{"formula": "Mn₂CuAs₂O₈(0 0 1) surface", "sg": "P1̄, No. 2", "case": "thickness t = 12.3 Å", "xc": "HSE06", "largest on-site spin moment [μ_B]": 4.355}